PBEsol run on Zr₄CN₃ [No. 166], neutral N_C, 32-atom cell, from the pure elements (remark: doubtful: it includes the strain energy of another functional's geometry) finished: E_form = -1.90 eV
revPBE run on InGaN₂ [No. 160], neutral v_Ga, 28-atom cell, from the pure elements (remark: doubtful: it includes the strain energy of another functional's geometry) finished: E_form = 6.84 eV
MACE-MPA-0 (machine-learned potential) run on MoCrTe₄ [No. 187], neutral v_Cr, 24-atom cell, from the pure elements (remark: doubtful: it includes the strain energy of another functional's geometry) finished: E_form = 1.08 eV
PBE run on TiMoS₃Se [No. 156], neutral Se_S (site 1 of 6), 36-atom cell, from the pure elements (remark: doubtful: it includes the strain energy of another functional's geometry) finished: E_form = 0.46 eV
r2SCAN+rVV10 run on MgY₂ [No. 155], neutral Mg_Y (next to 6 Mg and 6 Y), 24-atom cell, Y-rich (remark: doubtful: it includes the strain energy of another functional's geometry) finished: E_form = -0.02 eV
r2SCAN run on Na4Ag4SeSTe2 [I4mm], neutral Na vacancy (next to 4 Ag, 1 Se and 4 Te), 24-atom cell, from the pure elements finished: E_form = 2.15 eV
PBEsol run on Bi₂O₂Se [No. 139], neutral v_Bi, 25-atom cell, from the pure elements finished: E_form = 4.46 eV
PBEsol run on AgHgAsS3 [Cc], neutral S vacancy (next to 2 Ag, 1 As and 1 Hg), 36-atom cell, from the pure elements finished: E_form = 1.66 eV
PBE run on 6H-GeC, neutral Geᵢ, 36-atom cell, C-rich (remark: doubtful) finished: E_form = 7.37 eV
PBE+D3 run on Cd₂SSe [No. 160], neutral Sᵢ, 28-atom cell, from the pure elements (remark: doubtful: it includes the strain energy of another functional's geometry) finished: E_form = 1.30 eV
PET-MAD-S 1.6 (machine-learned potential) run on HfZrN₂ [No. 187], neutral v_Zr, 36-atom cell, from the pure elements finished: E_form = 3.95 eV
PET-OMat-S (machine-learned potential) run on Ge₅Si₁₁ [No. 6], neutral v_Si (site 1 of 11), 32-atom cell, Si-rich finished: E_form = 2.53 eV
SevenNet-l3i5 (machine-learned potential) run on ZrTaIr₂Si₂ [No. 31], neutral Ir_Zr, 24-atom cell, from the pure elements finished: E_form = 2.06 eV
vdW-DF run on ZrTa₂Si₆ [No. 21], neutral v_Zr, 36-atom cell, from the pure elements (remark: doubtful: it includes the strain energy of another functional's geometry) finished: E_form = 3.25 eV
PBEsol run on HfSnO₄ [No. 65], neutral v_O (next to 2 Hf and 1 Sn), 24-atom cell, from the pure elements finished: E_form = 4.83 eV
BLYP run on MgZn₂O₃ [No. 119], neutral Mg_Zn, under -2.4% of biaxial strain in the (001) plane, 30-atom cell, from the pure elements (remark: doubtful: it includes the strain energy of another functional's geometry) finished: E_form = -2.74 eV